Computed values

When In2SiBi2 [C2/m] is calculated with HSE06, the ΔEf is 0.28 eV/atom. We ran TPSS on TiNi2 [Fd-3m, #227] (remark: doubtful: it includes the strain energy of another functional's geometry) and found that its ΔEf is -0.35 eV/atom.